DFT-r2SCAN gives Al (aluminium) (#225) ([100] tensile deformation with full transverse and shear relaxation) a lowest phonon frequency (over a small supercell's wavevectors without the translations, negative if imaginary, at 15% tensile strain) of 1.65 THz and a lowest phonon frequency (over a small supercell's wavevectors without the translations, negative if imaginary, at 17.5% tensile strain) of 0.34 THz.
DFT-r2SCAN predicts that GaN (gallium mononitride) (#186) (B4 structure, biaxial tension with ε_xx = ε_yy and σ_zz = 0, z ⊥ (10-10)) (remark: past the first instability in r2SCAN) has a lowest phonon frequency (over a small supercell's wavevectors without the translations, negative if imaginary, at 14% biaxial strain) of 2.83 THz.
DFT-r2SCAN predicts that Cu (copper) (#225) (under uniaxial strain perpendicular to (111), in-plane lattice parameters fixed) (remark: past the first instability in r2SCAN) has a lowest phonon frequency (over a small supercell's wavevectors without the translations, negative if imaginary, at 15.8% tensile strain) of 1.02 THz and a lowest phonon frequency (over a small supercell's wavevectors without the translations, negative if imaginary, at 16.5% tensile strain) of 0.80 THz.
DFT-r2SCAN predicts that InP (F-43m) (in biaxial tension in (111), equal strains in the plane, free along its normal) has a lowest phonon frequency (over a small supercell's wavevectors without the translations, negative if imaginary, at 16% biaxial strain) of 1.39 THz.
DFT-r2SCAN gives TaN (tantalum(III) nitride) (#187) (WC-type structure, in hydrostatic tension) a lowest phonon frequency (over a small supercell's wavevectors without the translations, negative if imaginary, at 8% mean linear strain) of 2.05 THz and a lowest phonon frequency (over a small supercell's wavevectors without the translations, negative if imaginary, at 10% mean linear strain) of 0.94 THz.
DFT-r2SCAN gives Ir (iridium) (#225) (under uniaxial strain perpendicular to (110), in-plane lattice parameters fixed) (remark: past the first instability in r2SCAN) a lowest phonon frequency (over a small supercell's wavevectors without the translations, negative if imaginary, at 12% tensile strain) of -1.60 THz.
DFT-r2SCAN gives CoSi2 (cobalt disilicide) (#225) (fluorite lattice, [100] tensile loading under constant 4 GPa hydrostatic confinement, all other strains free to relax, stress and strain as increments from the hydrostatic preload) (remark: run without spin, though a magnetic state lies lower at the highest stress; past the first instability in r2SCAN) a lowest phonon frequency (over a small supercell's wavevectors without the translations, negative if imaginary, at 15% tensile strain) of -1.56 THz, a lowest phonon frequency (over a small supercell's wavevectors without the translations, negative if imaginary, at 17.5% tensile strain) of -2.03 THz, a lowest phonon frequency (over a small supercell's wavevectors without the translations, negative if imaginary, at 20% tensile strain) of -2.27 THz, a lowest phonon frequency (over a small supercell's wavevectors without the translations, negative if imaginary, at 32.5% tensile strain) of -2.32 THz and a lowest phonon frequency (over a small supercell's wavevectors without the translations, negative if imaginary, at 50% tensile strain) of -5.59 THz.
DFT-r2SCAN predicts that Al2O3 (R-3c) (corundum-type structure, in compression along [10-10], other stresses relaxed) has a lowest phonon frequency (over a small supercell's wavevectors without the translations, negative if imaginary, at 16% compressive strain) of 5.28 THz and a lowest phonon frequency (over a small supercell's wavevectors without the translations, negative if imaginary, at 18% compressive strain) of 4.84 THz.